Computed values

EuMg in No. 221, under uniaxial strain of -3% in the [001] direction, other dimensions fixed | r2SCAN meta-GGA | Fermi velocity averaged over the Fermi surface: 2.555 10⁵ m/s | largest atomic spin magnetic moment: 6.561 Bohr magnetons
Cd₃STe₂ in No. 156 | DFT (PBEsol) | a: 4.420 Å | c lattice constant: 10.85 Å | ρ: 5.649 g/cc | ⟨dNN⟩: 2.658 Å
CuPt-ordered GaP₀.₅As₀.₅ in No. 160, +1% (0001) biaxial strain | MACE-MPA-0 (machine-learned potential) | strain-induced change in total energy: 2.148 meV per atom | average in-plane stress (σxx + σyy)/2 (tensile > 0): 1.528 GPa
WSSe in No. 156, uniaxially strained by -1.5% along [11-20] | GFN1-xTB (tight binding) (remark: doubtful) | hole effective mass (harmonic mean over directions): 0.909 m₀